The (10-10) surface of K2AgVCl6 [P-3m1] (5.9 Å film) was studied in DFT-HSE06, where its CBM depth below vacuum equals 3.7 eV.
SbTe5 [P2/m] was studied in DFT-r2SCAN, where its unit cell dimension a equals 5.865 Å, its lattice parameter b equals 4.269 Å and its c-axis length equals 8.035 Å.
Within SevenNet-l3i5+D3(BJ) (machine-learned potential), As at the O position (AsO) (site 5 of 6) in ordered SrHf0.75Ti0.25O3 [P-1, no. 2] (site fraction 1/24) is found to have a substitution energy E_sub of 7.8 eV.
Li substituting for Zn in ZnSn2 [Fm-3m] (1 in 8) was studied in SevenNet-l3i5 (machine-learned potential), where its substitution energy E_sub equals -0.9 eV.